Computed values

formula, symmetry, functional, remark, result
Ge2InSb, I-42d, r2SCAN+rVV10, "without scattering by electrons; metallic, and in good metals electrons carry most of the heat; the lattice part leaves out scattering by electrons, so may be too high", lattice thermal conductivity along a at 300 K by the Boltzmann equation in r2SCAN 17.44 W/(m K); lattice thermal conductivity along b at 300 K by the Boltzmann equation in r2SCAN 17.44 W/(m K); lattice thermal conductivity along c at 300 K by the Boltzmann equation in r2SCAN 16.20 W/(m K); mean lattice thermal conductivity with one isotope of each element at 300 K by the Boltzmann equation in r2SCAN 17.44 W/(m K); lattice thermal conductivity in its best direction at 300 K by the Boltzmann equation in r2SCAN 17.44 W/(m K)
BaO8P2Zn2, P21/c, DFT-r2SCAN, -, lattice thermal conductivity along a at 300 K by the Boltzmann equation in r2SCAN 1.16 W/(m K); lattice thermal conductivity along b at 300 K by the Boltzmann equation in r2SCAN 1.01 W/(m K); lattice thermal conductivity along c at 300 K by the Boltzmann equation in r2SCAN 1.21 W/(m K); free path beyond which half of the heat is carried at 300 K by the Boltzmann equation in r2SCAN 17.6 nm; mean lattice thermal conductivity with one isotope of each element at 300 K by the Boltzmann equation in r2SCAN 1.12 W/(m K); share of the heat-carrying phonons' scattering that is by four-phonon collisions at 300 K by the Boltzmann equation in r2SCAN 33.2 %
Ga4P3Sb, Amm2, r2SCAN+rVV10, -, lattice thermal conductivity along a at 300 K by the Boltzmann equation in r2SCAN 33.24 W/(m K); lattice thermal conductivity along b at 300 K by the Boltzmann equation in r2SCAN 26.48 W/(m K); lattice thermal conductivity along c at 300 K by the Boltzmann equation in r2SCAN 24.95 W/(m K); free path beyond which half of the heat is carried at 300 K by the Boltzmann equation in r2SCAN 225.5 nm; mean lattice thermal conductivity with one isotope of each element at 300 K by the Boltzmann equation in r2SCAN 29.24 W/(m K); share of the heat-carrying phonons' scattering that is by four-phonon collisions at 300 K by the Boltzmann equation in r2SCAN 12.0 %
O6Pb2SbY, C2/c, DFT-r2SCAN, -, lattice thermal conductivity along a at 300 K by the Boltzmann equation in r2SCAN 1.42 W/(m K); lattice thermal conductivity along b at 300 K by the Boltzmann equation in r2SCAN 1.31 W/(m K); lattice thermal conductivity along c at 300 K by the Boltzmann equation in r2SCAN 1.53 W/(m K); free path beyond which half of the heat is carried at 300 K by the Boltzmann equation in r2SCAN 11.3 nm; mean lattice thermal conductivity with one isotope of each element at 300 K by the Boltzmann equation in r2SCAN 1.44 W/(m K); share of the heat-carrying phonons' scattering that is by four-phonon collisions at 300 K by the Boltzmann equation in r2SCAN 12.8 %
GaAlP2, P-4m2, r2SCAN+rVV10, -, lattice thermal conductivity along a at 300 K by the Boltzmann equation in r2SCAN 58.17 W/(m K); lattice thermal conductivity along b at 300 K by the Boltzmann equation in r2SCAN 58.17 W/(m K); lattice thermal conductivity along c at 300 K by the Boltzmann equation in r2SCAN 44.71 W/(m K); free path beyond which half of the heat is carried at 300 K by the Boltzmann equation in r2SCAN 437.2 nm; mean lattice thermal conductivity with one isotope of each element at 300 K by the Boltzmann equation in r2SCAN 55.18 W/(m K); share of the heat-carrying phonons' scattering that is by four-phonon collisions in r2SCAN with dispersion forces at 300 K 6.03 %
CaYAlSiO6, Pc, DFT-r2SCAN, -, lattice thermal conductivity along a at 300 K by the Boltzmann equation in r2SCAN 5.35 W/(m K); lattice thermal conductivity along b at 300 K by the Boltzmann equation in r2SCAN 6.12 W/(m K); lattice thermal conductivity along c at 300 K by the Boltzmann equation in r2SCAN 5.89 W/(m K); free path beyond which half of the heat is carried at 300 K by the Boltzmann equation in r2SCAN 41.9 nm; mean lattice thermal conductivity with one isotope of each element at 300 K by the Boltzmann equation in r2SCAN 5.80 W/(m K); share of the heat-carrying phonons' scattering that is by four-phonon collisions at 300 K by the Boltzmann equation in r2SCAN 4.7 %
BaBe2P2, I4/mmm, r2SCAN+rVV10, -, lattice thermal conductivity along a at 300 K by the Boltzmann equation in r2SCAN 10.19 W/(m K); lattice thermal conductivity along b at 300 K by the Boltzmann equation in r2SCAN 10.19 W/(m K); lattice thermal conductivity along c at 300 K by the Boltzmann equation in r2SCAN 6.33 W/(m K); free path beyond which half of the heat is carried at 300 K by the Boltzmann equation in r2SCAN 11.2 nm; mean lattice thermal conductivity with one isotope of each element at 300 K by the Boltzmann equation in r2SCAN 8.94 W/(m K); share of the heat-carrying phonons' scattering that is by four-phonon collisions at 300 K by the Boltzmann equation in r2SCAN 11.0 %
AlO3Sb, P21/c, DFT-r2SCAN, -, lattice thermal conductivity along a at 300 K by the Boltzmann equation in r2SCAN 4.60 W/(m K); lattice thermal conductivity along b at 300 K by the Boltzmann equation in r2SCAN 5.16 W/(m K); lattice thermal conductivity along c at 300 K by the Boltzmann equation in r2SCAN 3.75 W/(m K); free path beyond which half of the heat is carried at 300 K by the Boltzmann equation in r2SCAN 26.4 nm; mean lattice thermal conductivity with one isotope of each element at 300 K by the Boltzmann equation in r2SCAN 4.52 W/(m K); share of the heat-carrying phonons' scattering that is by four-phonon collisions at 300 K by the Boltzmann equation in r2SCAN 8.4 %
BaLu2O4, Cmcm, DFT-r2SCAN, -, lattice thermal conductivity along a at 300 K by the Boltzmann equation in r2SCAN 10.08 W/(m K); lattice thermal conductivity along b at 300 K by the Boltzmann equation in r2SCAN 6.30 W/(m K); lattice thermal conductivity along c at 300 K by the Boltzmann equation in r2SCAN 6.07 W/(m K); free path beyond which half of the heat is carried at 300 K by the Boltzmann equation in r2SCAN 27.4 nm; mean lattice thermal conductivity with one isotope of each element at 300 K by the Boltzmann equation in r2SCAN 7.50 W/(m K); share of the heat-carrying phonons' scattering that is by four-phonon collisions at 300 K by the Boltzmann equation in r2SCAN 6.7 %
InScTe3, Cmc21, r2SCAN+rVV10, -, lattice thermal conductivity along a at 300 K by the Boltzmann equation in r2SCAN 4.12 W/(m K); lattice thermal conductivity along b at 300 K by the Boltzmann equation in r2SCAN 0.65 W/(m K); lattice thermal conductivity along c at 300 K by the Boltzmann equation in r2SCAN 2.94 W/(m K); free path beyond which half of the heat is carried at 300 K by the Boltzmann equation in r2SCAN 52.8 nm; mean lattice thermal conductivity with one isotope of each element at 300 K by the Boltzmann equation in r2SCAN 2.60 W/(m K); share of the heat-carrying phonons' scattering that is by four-phonon collisions at 300 K by the Boltzmann equation in r2SCAN 10.7 %
Ca3Sn2O7, Cmc21, DFT-r2SCAN, -, lattice thermal conductivity along a at 300 K by the Boltzmann equation in r2SCAN 4.11 W/(m K); lattice thermal conductivity along b at 300 K by the Boltzmann equation in r2SCAN 4.87 W/(m K); lattice thermal conductivity along c at 300 K by the Boltzmann equation in r2SCAN 5.31 W/(m K); free path beyond which half of the heat is carried at 300 K by the Boltzmann equation in r2SCAN 42.5 nm; mean lattice thermal conductivity with one isotope of each element at 300 K by the Boltzmann equation in r2SCAN 4.79 W/(m K); share of the heat-carrying phonons' scattering that is by four-phonon collisions at 300 K by the Boltzmann equation in r2SCAN 9.0 %
Li2SrGeS4, I-42m, DFT-r2SCAN, -, lattice thermal conductivity along a at 300 K by the Boltzmann equation in r2SCAN 3.57 W/(m K); lattice thermal conductivity along b at 300 K by the Boltzmann equation in r2SCAN 3.57 W/(m K); lattice thermal conductivity along c at 300 K by the Boltzmann equation in r2SCAN 2.83 W/(m K); free path beyond which half of the heat is carried at 300 K by the Boltzmann equation in r2SCAN 20.8 nm; mean lattice thermal conductivity with one isotope of each element at 300 K by the Boltzmann equation in r2SCAN 3.37 W/(m K); share of the heat-carrying phonons' scattering that is by four-phonon collisions at 300 K by the Boltzmann equation in r2SCAN 7.2 %